a (131)-oriented B3Ni5 surface (Cmcm) (non-spin-polarized) was studied in DFT (r2SCAN), where its γ_surf equals 1.96 J/m2.

As4Ca3Ni4 (Immm) was studied in DFT (r2SCAN), where its calculated VBM–CBM gap equals 0.00 eV.

Ba3O5Si (I4/mcm) was studied in r2SCAN+rVV10, where its DOS effective mass of electrons m_de equals 2.85 m0, its hole density-of-states effective mass equals 6.45 m0, its closest approach in energy of the next band to the lowest conduction band in the vicinity of the CBM equals 0.67 eV, its electron effective mass in the lightest direction equals 0.74 m0, its m*_e along the heaviest axis equals 5.60 m0 and its energy separation between the CBM and the opposite-spin conduction band edge equals 0.00 eV.

Within r2SCAN+rVV10, Fe2InY6 (Immm) is found to have a surface energy of the most stable facet and termination of 1.08 J/m2 and a work function Φ for the most stable facet and termination of 3.26 eV.

Within DFT (r2SCAN), ordered Mg0.25Zn0.75O (Cm) is found to have a theoretical density of 5.00 g/cm^3, an E_hull (compound itself excluded from the hull) of 25 meV atom⁻¹ and an E_coh of 4.13 eV/atom.

Within DFT (r2SCAN), a (012)-oriented Ga3Ti4Zn surface (Fmmm) is found to have a work function Φ of 4.40 eV.

a (130)-oriented GeHf3N surface (Cmcm) was studied in DFT (r2SCAN) (remark: on (130), with the saddle 0.56 eV below the gas), where its dissociative adsorption barrier of gas-phase NH3 (r2SCAN) equals 0.00 eV.

a (100)-oriented CoFe4 surface (I4/mmm) was studied in DFT (r2SCAN), where its work function Φ equals 3.75 eV.

Ge2NiO6Zn (R3) was studied in hybrid DFT (HSE06), where its volume per atom equals 9.7 Å^3/atom.

CdCl4Fe (P-42c) was studied in r2SCAN+U+rVV10 (remark: the magnetic order is undecided), where its magnetic moment equals 0.00 Bohr magnetons per atom.

Within DFT (r2SCAN), Zr2ZnAs (Amm2) is found to have a magnetic moment of 0.00 Bohr magnetons per atom.

Within DFT (r2SCAN), a (100)-oriented Ni7Ta3 surface (P-1) (non-spin-polarized) is found to have a γ_surf of 2.76 J/m2.

C5Hf8 (R-3m) was studied in DFT (r2SCAN), where its surface energy of the most stable facet and termination in the C-rich limit equals 1.99 J/m2 and its WF of the most easily formed facet in its most stable termination at the carbon-rich chemical potential limit equals 3.67 eV.

a (001)-oriented B4Lu surface (P4/mbm) was studied in r2SCAN+rVV10, where its γ_surf equals 2.58 J/m2.

Within G₀W₀@r2SCAN, ordered Hg0.75Zn0.25S (P-43m) is found to have a calculated E_g^QP (G₀W₀) of 0.93 eV.

The (01-18) surface of Zr3NbC4 (R-3m) was studied in DFT (r2SCAN), where its r2SCAN-calculated energy of nondissociative adsorption of H2O equals -0.70 eV.

Within DFT (r2SCAN), Al3Pd (P21/m) is found to have a volume per atom of 15.6 Å^3/atom.

Within DFT (r2SCAN), the (11-20) surface of Fe2Co3Ga (P-3m1) is found to have a γ_surf of 2.44 J/m2.

Within hybrid DFT (HSE06), Ga2O5Zn2 (R3m) is found to have a calculated minimum vertical gap between the valence and conduction bands of 3.00 eV and a calculated E_g (with SOC) of 2.99 eV.

Within hybrid DFT (HSE06), half-Heusler PtSbSc is found to have a calculated minimum vertical gap between the valence and conduction bands of 1.30 eV.

Co2La3Sn7 (Cmmm) was studied in DFT-PBEsol, where its formation energy from the elements equals -0.62 eV/atom.

Within DFT (r2SCAN), Ga6RhSr (P4/mmm) is found to have a volume per atom of 19.1 Å^3/atom.

AuCsSeTe2 (C2/c) was studied in r2SCAN+rVV10, where its formation energy from the elements equals -0.51 eV/atom.

Within DFT (r2SCAN), the (010) surface of NaNbO3 (Pmc21) is found to have a γ_surf of 0.91 J/m2.